Ti-doped tetragonal Hf0.5Zr0.5O2 (P42/nmc) with 6.25% of the cation sites substituted, clamped to the polar phase's (001) plane at 0% biaxial strain, in its own lowest orientation, one quasi-random Hf15Zr15Ti2O64 cell | r2SCAN+rVV10 (remark: the tetragonal cell is distorted, and is tetragonal only on average) | mass density 8.049 g/cm^3 | effective polar-mode frequency 193 cm-1